DFT results

N vacancy near the Si3N4/polar-GaN interfaces, interface 2: N-polar GaN(000-1) against Si3N4, site 3.3 Å into GaN with 4 Ga neighbours | HSE06 (remark: one site in one model; shallow levels aren't counted) | stable charge with the Fermi level at the VBM of GaN 3 e | stable charge with the Fermi level at the CBM of GaN -1 e